- Ba$_3$Y$_2$O$_6$ (I4/mmm, no. 139), nitrogen-on-oxygen substitution, 4e site (0, 0, 0.3): r2SCAN with HSE06 band edges (remark: further charges may be stable) free-to-bound emission linewidth at 300 K (electron capture in charge state 0) 0.57 eV